First-principles data

We ran r2SCAN+rVV10 on an unsupported 6-cation-layer (010) slab cleaved from ferroelectric o-Hf0.5Zr0.5O2 (Pca21) (polar axis c, Hf and Zr in alternate planes, at +1.5% biaxial strain, bare) (remark: not checked against measurements; it may have no barrier to the lower form; only metastable) and found that its surface energy (mean of both faces, relative to the equally strained crystal) is 2.1 J/m², its energy relative to the bulk monoclinic (P21/c) phase without strain is 659.2 meV per cation, its energy above the lowest structure found for this film is 4 meV per cation and its magnitude of the difference between its faces' vacuum levels is 0.00 eV.
When a free-standing (101) film of 8 cation layers cut from tetragonal (P42/nmc) ZrO2 (indexed on a 3.6 × 3.6 × 5.2 Å cell, in-plane lattice relaxed, with areas as cut, bare) is calculated with r2SCAN on r2SCAN+rVV10 geometries (remark: not checked against measurements), the surface energy (mean of both faces) is 1.2 J/m², the energy relative to the bulk monoclinic (P21/c) phase is 288.1 meV per cation, the energy of the crystal that it was cut from relative to the bulk monoclinic (P21/c) phase is 79.8 meV per cation and the magnitude of the difference between its faces' vacuum levels is 0.01 eV.
When a freestanding (100)-oriented tetragonal HfO2 (P42/nmc) thin film with a thickness of 8 cation layers (indexed on a 3.6 × 3.6 × 5.2 Å cell, with 1 H2O taken up on each face per 37 Å² cell) is calculated with r2SCAN on r2SCAN+rVV10 geometries (remark: the same calculation in r2SCAN+rVV10 missed its lab check; it may have no barrier to the lower form; only metastable), the surface energy (mean of both faces, relative to the crystal and free H2O at 0 K) is 0.7 J/m².